According to DFT-r2SCAN, a C-for-N substitution (C_N) in hexagonal BN (-1 charge state, lattice parameters fixed at experimental values) (remark: such values missed their lab check, which had only other elements) has an initial-state B 1s core-level binding-energy shift relative to the perfect crystal, averaged over 3 atoms 1.5 Å from the defect center of -2.58 eV, an initial-state B 1s core-level binding-energy shift relative to the perfect crystal, averaged over 3 atoms 2.9 Å from the defect center of -1.05 eV and an initial-state B 1s core-level binding-energy shift relative to the perfect crystal, averaged over 2 atoms 3.3 Å from the defect center of -0.58 eV.